Simulation summary

Within GGA-PBEsol, rubidium sodium zinc oxide (RbNaZn3O4) (Cm) is found to have an electron effective mass m* of 0.24 m_0.
Within revTPSS, beta-PbO (Pbcm) (+3.6% biaxial strain in the (100) plane) is found to have an electron effective mass m* of 0.35 m_0.
Within r²SCAN, lead cadmium selenide (PbCd4Se5) (Imm2) (-3% uniaxial strain along [001]) is found to have an electron effective mass m* of 0.57 m_0.
Within GLLB-SC, hafnium sulfide (HfS3) (P21/m) (+1.5% uniaxial strain along [100]) is found to have an electron effective mass m* of 0.62 m_0.